DFT results

Calculations on Hf$_{2}$N$_{2}$O (P1, no. 1) with r2SCAN yield a calculated minimum direct energy gap of 2.47 eV and a calculated E$_{g}$ (with SOC) of 2.42 eV.